DFT results

first intermediate in the aqueous cleavage of the Si-B bond of SiF3-BH3⁻ (a cluster model of boron-doped silicon) by OH⁻, 3 further explicit waters, etchant at 1 mol/L, associative path; at this point: adduct by B3LYP-D4/C-PCM (remark: continuum solvation is poor at so high a charge) -> Si-B distance (bond to the leaving group) 2.004 Å, Si-O distance (new bond) 1.718 Å, angle between the new bond and the bond to the leaving group 127 degrees